La₂Pt₄AgAl₃ (P-4m2) | DFT-r2SCAN | ρλ along the worst axis: 34.7 ×10⁻¹⁶ Ω m²
SrIrPdSn₂ (P4/nmm) | DFT-r2SCAN | ρλ along the worst axis: 34.7 ×10⁻¹⁶ Ω m²
SrNi₅Ge₂ (Immm) | DFT-r2SCAN | ρλ along the worst axis: 19.5 ×10⁻¹⁶ Ω m²
ZnIn₂Ga₈ (P4/mmm) | DFT-r2SCAN | ρλ along the worst axis: 15.8 ×10⁻¹⁶ Ω m²
BaPt4Al6 (P-6m2) | DFT-r2SCAN | ρλ along the worst axis: 29.9 ×10⁻¹⁶ Ω m²
Ca₃Rh₂Ga₄ (C2/m) | DFT-r2SCAN | ρλ along the worst axis: 37.9 ×10⁻¹⁶ Ω m²
Sr₆GaSi₂ (Immm) | DFT-r2SCAN | ρλ along the worst axis: 111 ×10⁻¹⁶ Ω m² | charge-current spin polarization P_j: -37 %
AgMnTeO₆ (P-31c) | DFT-r2SCAN | ρλ along the worst axis: 53.8 ×10⁻¹⁶ Ω m² | charge-current spin polarization P_j: 100 %
BaRuRhP₂ (I-4m2) | DFT-r2SCAN | ρλ along the worst axis: 60.8 ×10⁻¹⁶ Ω m²
Ir₂GeSb (Pmc2₁) | DFT-r2SCAN | ρλ along the worst axis: 57.2 ×10⁻¹⁶ Ω m²
MgCr₂Pd₈ (C2/m) | DFT-r2SCAN | ρλ along the worst axis: 26.7 ×10⁻¹⁶ Ω m²
CaHfTiPt₂ (I-4m2) | DFT-r2SCAN | ρλ along the worst axis: 31.1 ×10⁻¹⁶ Ω m²
La3Cu4P4 (Immm) | DFT-r2SCAN | ρλ along the worst axis: 39.4 ×10⁻¹⁶ Ω m²
YPdGa3 (Pnma) | DFT-r2SCAN | ρλ along the worst axis: 35.8 ×10⁻¹⁶ Ω m²
Hf2Fe5AlB2 (P4/mbm) | DFT-r2SCAN | ρλ along the worst axis: 37.9 ×10⁻¹⁶ Ω m² | charge-current spin polarization P_j: 44 %
TaNb₄Cu₄Si₄ (I4/m) | DFT-r2SCAN | ρλ along the worst axis: 31.9 ×10⁻¹⁶ Ω m²
TiAg₃Zn₁₂ (P4/mmm) | DFT-r2SCAN | ρλ along the worst axis: 34.9 ×10⁻¹⁶ Ω m²
TaPd₆Au₅ (Cmmm) | DFT-r2SCAN | ρλ along the worst axis: 21.4 ×10⁻¹⁶ Ω m²
V3RuRh4 (Amm2) | DFT-r2SCAN | ρλ along the worst axis: 16.9 ×10⁻¹⁶ Ω m²
Pd₂PtSe₆ (C2/m) | r²SCAN+rVV10 | ρλ along the worst axis: 218 ×10⁻¹⁶ Ω m²
Re₇B₃ (P6₃mc) | DFT-r2SCAN | ρλ along the worst axis: 16.7 ×10⁻¹⁶ Ω m²
Nb2GeB (P63/mmc) | DFT-r2SCAN | ρλ along the worst axis: 22.8 ×10⁻¹⁶ Ω m²
Pt2Ag8Au (C2/m) | DFT-r2SCAN | ρλ along the worst axis: 13.0 ×10⁻¹⁶ Ω m²
YMg₅Pd₆ (P2/m) | DFT-r2SCAN | ρλ along the worst axis: 15.9 ×10⁻¹⁶ Ω m²
Ta₃Mo₂ (I4/mmm) | DFT-r2SCAN | ρλ along the worst axis: 9.53 ×10⁻¹⁶ Ω m²
NbCuZnAl (Pmmm) | DFT-r2SCAN | ρλ along the worst axis: 18.9 ×10⁻¹⁶ Ω m²
TiVAu (P4/nmm) | DFT-r2SCAN | ρλ along the worst axis: 25.2 ×10⁻¹⁶ Ω m²
Nb₃Mn₈Fe (P3m1) | DFT-r2SCAN | ρλ along the worst axis: 59.7 ×10⁻¹⁶ Ω m²
Hf₄MnN₂ (Cmcm) | DFT-r2SCAN | ρλ along the worst axis: 64.9 ×10⁻¹⁶ Ω m²
Ba₂Ir₁₂Si₇ (P-6) | DFT-r2SCAN | ρλ along the worst axis: 52.1 ×10⁻¹⁶ Ω m²
VWPt4 (P4/mmm) | DFT-r2SCAN | ρλ along the worst axis: 29.9 ×10⁻¹⁶ Ω m²
Y₂PdPt (Pmc2₁) | DFT-r2SCAN | ρλ along the worst axis: 23.8 ×10⁻¹⁶ Ω m²